Formula & Space group & Case & Theory & Remark & Result \\
\hline
AsTeY & Pnma & +1.5% shear strain between [001] and [100] & DFT (PBEsol) & - & computed band-gap energy 0.0 eV \\
AlAs$_5$B$_2$Ga$_2$ & Cm & +1% biaxial strain in the (010) plane, other dimensions held & DFT (PBEsol) & doubtful: the gap is so narrow that the bands may be inverted & hole effective mass m$_h$* harmonically averaged over directions 0.323 m0 \\